First-principles data

Within SCAN, a (010) slab of monoclinic CdPbO<sub>2</sub> (P2<sub>1</sub>/m) (t<sub>film</sub> = 8.0 Å) is found to have a valence band maximum below the vacuum level of 5.35 eV. A (11-20) slab of ferroelectric lithium metatantalate (t<sub>film</sub> = 5.1 Å) was studied in HSE06@PBE, where its valence band maximum below the vacuum level equals 7.51 eV. Within r²SCAN, a (001) slab of monoclinic AlNO<sub>4</sub> (P2<sub>1</sub>) (t<sub>film</sub> = 7.9 Å) is found to have a valence band maximum below the vacuum level of 8.59 eV. A sheet of Ge2NI (Pmn21) (1 layer) was studied in rev-vdW-DF2, where its valence band maximum below the vacuum level equals 5.31 eV.